We ran LDA on tetragonal LaSi2NbO8 [#119] and found that its computed band gap Eg is 2.4 eV.
When cubic ordered InAs0.75P0.25 [#215] is calculated with B3PW91, the computed band gap Eg is 0.8 eV.